1. SiO₂-on-GaN heterostructure with (11̄00) substrate orientation, N atom (bonded to 4 Ga at 1.95 to 1.97 Å; 3.2 Å from the defect's centre; 3.5 Å into the GaN from the interface) at an N vacancy (charge 0; spin moment 1 μB; 4.4 Å into the GaN from the interface) in a stack: PBEsol ΔSCF on HSE06 geometries (remark: atoms' shifts narrowly missed their lab check; one small model of the interface) initial-state part of the defect-induced N 1s BE shift (same atom, with vs. without the defect) -0.03 eV, core-hole screening contribution to the N 1s shift with respect to the same atom in the absence of the defect -0.15 eV
2. fully oxygen-covered TiN(111), with the O adatoms extending the N sublattice and a third of them carrying H, N atom (in C12H35HfN4; bonded to H, 2 C and Hf; donating an H bond to O; one of 3 alike) of reacted Hf(NEtMe)4 (turned into C12H35HfN4 (with H3 from the slab, on O)), adsorbate coverage of 0.62 per nm²: r2SCAN ΔSCF on r2SCAN+rVV10 geometries (remark: not checked against measurements; an idealized termination; other products may be lower) initial-state part of the N 1s shift (relative to N bonded to 2 C and Hf in gaseous Hf(NEtMe)4, after adding the adsorbate-free surface's work function) 2.83 eV